Formula & Space group & Functional & Result \\
\hline
Sm2Cu2In & P4/mbm & r2SCAN & 5p-projected electron count per In site in the occupied bands 2.4; occupied In 5p band centre relative to E$_{F}$ -1.91 eV \\
MgPt3O6 & Cmmm & r2SCAN & 5d-projected electron count per Pt site in the occupied bands 7.9; centroid of the occupied Pt 5d PDOS (E$_{VBM}$ = 0) -4.18 eV; 2p-projected electron count per O site in the occupied bands 4.9; centroid of the occupied O 2p PDOS (E$_{VBM}$ = 0) -5.42 eV \\